Simulation summary

With HISS, we obtain for a (110)-oriented cubic WV3 surface (No. 225) (8.5 Å slab) an electron work function of 5.0 eV.

Calculations on monoclinic SnGe4C (No. 8) with PBEsol yield an average volume per atom of 20 A^3/atom.